a parallel bilayer of WSi2N4 on MoSi2N4 in AbBcBbA AbBcBbA stacking, sites lettered from the bottom, anions in capitals, strained to a common lattice
functional: rev-vdW-DF2
remark: not checked against measurements; sensitive to the choice of valence shells
energy relative to AbBcBbA BcCaCcB stacking: 56.95 meV per unit cell
interlayer spacing between the facing atomic planes: 3.477 Å